{"compound": "Ti2CoN2", "space_group": "I4/mmm", "system": "on the lattice of Hf2CoN2", "method": "r2SCAN meta-GGA", "remark": "doubtful", "largest spin moment on one atom [μB]": 1.279}
{"compound": "Cu₄P₃Te₄", "space_group": "P1̄", "method": "r2SCAN meta-GGA", "hole mass (harmonic mean over directions) [m_e]": 0.583}
{"compound": "Zr₃TiN", "space_group": "Pm3̄m", "method": "HSE06 hybrid DFT", "density of states within about 0.2 eV of the Fermi level [states/eV per atom]": 0.762}
{"compound": "OsO₂F₄", "space_group": "P6₁", "system": "+1% biaxial strain in the (0001) plane", "method": "PET-OMAD-S+D3(BJ) (machine-learned potential)", "volume [Å³ per atom]": 14}
{"compound": "Ca₃HfMn₂O₉", "space_group": "P3̄m1", "method": "GGA-PBEsol", "largest spin moment on one atom [μB]": 2.532}
{"compound": "bct-boron nitride", "method": "TPSS", "hole mass (harmonic mean over directions) [m_e]": 0.693}
{"compound": "Mo₂Re₂S₅Te₃", "space_group": "P3m1", "method": "r2SCAN+D3(BJ)", "density of states within about 0.4 eV of the Fermi level [states/eV per atom]": 0.411}
{"compound": "TcPt3O6", "space_group": "Cmmm", "system": "-3% biaxial strain in the (010) plane", "method": "r2SCAN+SOC", "volume [Å³ per atom]": 11}
{"compound": "sodium metaniobate", "space_group": "Pm3̄m", "system": "at 4 GPa", "method": "GGA-PBEsol", "remark": "doubtful", "hole mass (harmonic mean over directions) [m_e]": 1.568}
{"compound": "Fe₂Pd₂Ni₃", "space_group": "C2/m", "system": "+0.8% biaxial strain in the (001) plane", "method": "SOGGA", "magnetic moment [μB per atom]": 1.2}
{"compound": "HfNbS₃Te", "space_group": "P3m1", "system": "+0.75% uniaxial strain along [1-100]", "method": "rev-vdW-DF2", "energy relative to the unstrained cell [meV/atom]": 0.191, "uniaxial stress, positive in tension [GPa]": 0.642}
{"compound": "Pt₃Ag₇", "space_group": "C2/m", "system": "-0.75% biaxial strain in the (001) plane", "method": "HSE06 hybrid DFT", "computed band gap [eV]": 0.0}
{"compound": "InGa₆Sb₇", "space_group": "R3m", "method": "r2SCAN meta-GGA", "formation energy [eV per atom]": -0.2}
{"compound": "K₂AuCuTe₂", "space_group": "C2/m", "method": "B3LYP", "computed smallest direct gap [eV]": 2.770}
{"compound": "NbWSe₄", "space_group": "Pm", "method": "r2SCAN+D3(BJ)", "computed band gap [eV]": 0.0}
{"compound": "SnGeSeTe", "space_group": "R3m", "system": "+1% biaxial strain in the (10-10) plane", "method": "r2SCAN meta-GGA", "energy relative to the unstrained cell [meV/atom]": 0.827, "mean in-plane stress, positive in tension [GPa]": 0.496}
{"compound": "AgPd₄Sn", "space_group": "F4̄3m", "system": "on the lattice of AgCu4Sn", "method": "GGA-PBEsol", "mean distance to the nearest neighbour [Å]": 2.595, "mean distance from the Pd site to its 6 nearest neighbours [Å]": 2.455}
{"compound": "ordered In₀.₅Ga₀.₅Se", "space_group": "Imma", "method": "PET-OMat-S (machine-learned potential)", "highest zone-centre vibration of the computed cell [cm⁻¹]": 153.7, "energy relative to the P4/mmm order [meV/atom]": -11.77}
{"compound": "AgCu₄CoSn₂", "space_group": "Pmm2", "system": "+1% biaxial strain in the (010) plane", "method": "r2SCAN meta-GGA", "computed band gap [eV]": 0.0}
{"compound": "La₂YIn₃Se₆", "space_group": "C2/m", "method": "GGA-PBEsol", "formation energy [eV per atom]": -1.3}
{"compound": "Cd5HgS5Te", "space_group": "P3m1", "system": "at 2 GPa", "method": "GGA-PBEsol", "volume [Å³ per atom]": 25}
{"compound": "CaNbVO6", "space_group": "Cm", "method": "r2SCAN meta-GGA", "remark": "doubtful: two programs disagree under PBEsol", "reflectance at 589 nm [%]": 17.07, "extinction coefficient at 193 nm": 1.257}
{"compound": "NbMoSi₂C₄", "space_group": "P3m1", "system": "P3m1 order with 20% unlike pairs", "method": "mBEEF", "density of states within about 0.4 eV of the Fermi level [states/eV per atom]": 0.399}
{"compound": "CH₃F₂NOS", "space_group": "P1̄", "system": "at 1 GPa", "method": "r2SCAN+D3(BJ)", "remark": "without LO-TO splitting", "highest zone-center phonon [cm⁻¹]": 3168}